optB86b-vdW run on 4-layer GaSe stack with AbbA BccB AbbA BaaB stacking, stacking notation starts at the bottom, capitals mark anions (remark: not checked against measurements; sensitive to the choice of valence shells) finished: interlayer spacing between layers 1 and 2 from the bottom (nearest atomic planes) = 3.211 Å, interlayer spacing between layers 2 and 3 from the bottom (nearest atomic planes) = 3.205 Å, interlayer spacing between layers 3 and 4 from the bottom (nearest atomic planes) = 3.242 Å
rev-vdW-DF2 run on 6-layer WS2 in AbA BcB CaC BcB AbA BcB stacking, stacking notation starts at the bottom, capitals mark anions (remark: not checked against measurements) finished: interlayer spacing between layers 1 and 2 from the bottom (nearest atomic planes) = 3.052 Å, interlayer spacing between layers 2 and 3 from the bottom (nearest atomic planes) = 3.051 Å, interlayer spacing between layers 3 and 4 from the bottom (nearest atomic planes) = 3.051 Å, interlayer spacing between layers 4 and 5 from the bottom (nearest atomic planes) = 3.051 Å, interlayer spacing between layers 5 and 6 from the bottom (nearest atomic planes) = 3.052 Å